Computed values

Crystal; Symmetry; Theory; D_calc [g/cc]; Energy relative to the most stable decomposition products [meV per atom]; Cohesive energy per atom [eV atom⁻¹]; DOS at the Fermi level [per eV per atom]
Sc₂Mn₃Fe; #63; r2SCAN meta-GGA; 5.38; 70; 3.81; 0.53
Ti₂VC₃; #71; r2SCAN meta-GGA; 5.22; 22; 6.98; 0.34